Calculated properties

Compound; Case; Theory; Remark; dTS(S–H) of the bond cleaved in the reaction [Å]; TS imaginary frequency (lower bound) [cm⁻¹]
clean NiAl (110) facet; "reaction BuSH → SBu* + H* (by S-H scission; BuSH = butanethiol), supercell area of 0.92 nm²"; r²SCAN+rVV10; an unconfirmed saddle; 1.51; 43